## tetragonal Ge2In4STe (I-4)
LDA results
enthalpy of mixing ΔH_mix from the I-42d end members In2GeTe and In2GeS: 14.93 meV per atom
highest Γ-point phonon frequency of the simulation cell: 245.5 1/cm